Computed values

formula, symmetry, case, method, magnetic moment [μB/atom]
Mn2PdZn, P4/mmm, +0.5% biaxial strain in the (001) plane, PBE, 0.00
Cu2CoSiS4, I-42m, "(001) biaxial strain, ε = +1.6%", LAK, 0.00